{"compound": "SiO2/4H-SiC (polar faces, model 3)", "system": "C dangling bond (backed by three Si, a C adatom on the hollow site) (charge -1; 0.4 Å into the amorphous SiO2 from the interface at the Si face (0001) of 4H-SiC; nearest its centre are C at 0.0 Å, Si at 1.9 Å and Si at 1.9 Å) in a stack", "method": "PBEsol on HSE06 geometries", "remark": "atoms' shifts narrowly missed their lab check; one small model of the interface", "initial-state C 1s BE with the defect minus that without it, for one atom 0.0 Å from the defect center [eV]": -1.37, "defect-induced Si 2p core-level binding energy shift (initial-state approximation, mean of 3 atoms at 1.9 Å from the defect centre) [eV]": -0.87, "initial-state C 1s BE with the defect minus that without it, for one atom 2.6 Å from the defect center [eV]": -0.62, "defect-induced C 1s core-level binding energy shift (initial-state approximation, mean of 2 atoms at 2.7 Å from the defect centre) [eV]": -0.61, "defect-induced O 1s core-level binding energy shift (initial-state approximation, mean of 3 atoms at 3.3 Å from the defect centre) [eV]": -0.52, "initial-state O 1s BE with the defect minus that without it, for one atom 3.4 Å from the defect center [eV]": -0.53}